Simulation summary

With MACE-MPA-0+D3(BJ) (machine-learned potential), we obtain for tetragonal ZnSnO2 (space group P4mm) (remark: doubtful: the cell is unstable against strain in DFT) a c11 of 101.3 GPa, a c12 of 63.91 GPa, a c13 of 6.50 GPa, a c33 of 17.69 GPa and a c44 of -1.99 GPa.